Formula; Space group; Functional; Bulk modulus [GPa]
Pb4SnTe5; Immm; PBEsol; 45
ordered Mg0.125Zn0.875Se0.125Te0.875; Pmm2; r2SCAN; 50
HfLi2Au2Hg; Cm; PBEsol; 70
Ti3Fe5RuSiGe2; Cm; r2SCAN; 239
Ta2W4GaB7; C2; PET-OMAD-S (machine-learned potential); 275
Ru2CoAl3; P4/mmm; SevenNet-l3i5 (machine-learned potential); 207
Pt7Ag5; C2/m; MACE-MPA-0 (machine-learned potential); 170
LuScO3; P63/mmc; SevenNet-l3i5+D3(BJ) (machine-learned potential); 164